At the HSE06 ΔSCF on r2SCAN geometries level, a Ga atom (neighbours O at 1.84, 1.90 and 1.90 Å; H at 1.53 Å; nearest metal Ga at 3.00 Å; 1.53 Å from the defect) at interstitial H (charge -1; as H on metal; nearest metals Ga at 1.5 Å, Ga at 2.7 Å, Ga at 2.9 Å, In at 3.2 Å and Ga at 3.3 Å) in amorphous In-Ga oxide (In:Ga = 1:5) (remark: not checked against measurements; a learned potential made the glass; usually not the lowest form at this charge; includes a lasting rearrangement of the glass; without the cell's charged background, about 0.2 eV higher per unit of positive charge) shows a Ga 2p core-level binding energy shift relative to the Ga average in the defect-free film of 0.10 eV.
According to LAK ΔSCF on r2SCAN geometries, a Ga atom (neighbours O at 1.83, 1.85, 1.88 and 1.91 Å; nearest metal Ga at 2.90 Å; 1.93 Å from the defect) at an O vacancy (charge +2; the missing O was bonded to 2 Ga and 1 Zn; nearest metals Zn at 1.9 Å, Ga at 1.9 Å, Ga at 3.0 Å, Zn at 3.3 Å and Ga at 3.5 Å) in amorphous ternary oxide containing gallium and zinc in a mole ratio of 2 to 1 (remark: not checked against measurements; a learned potential made the glass; without the cell's charged background, about 0.2 eV higher per unit of positive charge) has a Ga 2p core-level binding energy shift relative to the Ga average in the defect-free film of 0.86 eV.
According to LAK ΔSCF on r2SCAN geometries, a Ga atom (neighbours O at 1.82, 1.82, 1.85, 2.10 and 2.19 Å; nearest metal Ga at 2.94 Å; 2.52 Å from the defect) at interstitial H (charge +1; as a hydroxyl; nearest metals Ga at 2.5 Å, Ga at 2.5 Å, Ga at 2.6 Å, Ga at 2.8 Å and Ga at 2.8 Å) in amorphous Ga2O3 (remark: not checked against measurements; a learned potential made the glass; without the cell's charged background, about 0.2 eV higher per unit of positive charge) has a Ga 2p core-level binding energy shift relative to the Ga average in the defect-free film of 0.12 eV.
At the PBEsol ΔSCF on r2SCAN geometries level, a Ta-for-Ga substitution (Ta_Ga) in cubic gallium monoarsenide (charge +2, atom: Ga with 4 As at 2.44 to 2.53 Å, 4.1 Å from the defect) (remark: such values missed their lab check, which had only other elements; one k-point can split like atoms by about 0.3 eV) shows a Ga 2p binding energy shift with respect to the pristine bulk of 0.46 eV.
At the LAK ΔSCF on r2SCAN geometries level, the metal atom (of those within 4 Å) whose 1s level changes most at an O vacancy (charge +2) in amorphous indium gallium zinc oxide with an atomic ratio of In:Ga:Zn = 1:2:1 (remark: not checked against measurements; a learned potential made the glass; without the cell's charged background, about 0.2 eV higher per unit of positive charge; some sites aren't minima in HSE06; some sites include a lasting rearrangement of the glass) shows a mean shift in Ga 2p core-electron binding energy (ΔCEBE) across 16 sites where the atom is gallium, measured from that element's average in the defect-free film of 0.59 eV, a lowest Ga 2p binding energy shift among 16 Ga sites with respect to the Ga average in the defect-free film of 0.09 eV, a Ga 2p core-level binding energy shift relative to the Ga average in the defect-free film (maximum over 16 sites where the atom is Ga) of 1.13 eV, a ΔE_B(Ga 2p) relative to the Ga average in the defect-free film (mean of the 12 sites coordinated to 4 O) of 0.57 eV, a ΔE_B(Ga 2p) relative to the Ga average in the defect-free film (mean of the 3 sites coordinated to 5 O) of 0.47 eV and a mean shift in In 3d core-electron binding energy (ΔCEBE) across 6 sites where the atom is indium, measured from that element's average in the defect-free film of 0.38 eV.
According to r2SCAN ΔSCF, a Ga atom (neighbours O at 1.79, 1.83, 1.89 and 1.99 Å; nearest metal Zn at 2.76 Å; 2.69 Å from the defect) at an O vacancy (charge +2; the missing O was bonded to 2 Ga and 1 Zn; nearest metals Ga at 1.8 Å, Zn at 2.5 Å, Ga at 2.6 Å, Ga at 2.7 Å and Ga at 3.4 Å) in amorphous ternary oxide containing gallium and zinc in a mole ratio of 1 to 1 (remark: not checked against measurements; a learned potential made the glass; includes a lasting rearrangement of the glass; without the cell's charged background, about 0.2 eV higher per unit of positive charge) has a Ga 2p core-level binding energy shift relative to the Ga average in the defect-free film of 0.97 eV.
At the LAK ΔSCF on r2SCAN geometries level, a Ga atom (neighbours O at 1.81, 1.85 and 1.86 Å; H at 1.62 Å; nearest metal Ga at 2.95 Å; 1.62 Å from the defect) at an O vacancy holding two H (charge 0; as two H on metals; the missing O was bonded to 3 Ga and 1 Zn; nearest metals Ga at 1.7 Å, Ga at 2.0 Å, Ga at 2.4 Å, Zn at 2.7 Å and Ga at 3.5 Å) in amorphous indium gallium zinc oxide with an atomic ratio of In:Ga:Zn = 1:4:1 (remark: not checked against measurements; a learned potential made the glass) shows a Ga 2p core-level binding energy shift relative to the Ga average in the defect-free film of -0.05 eV.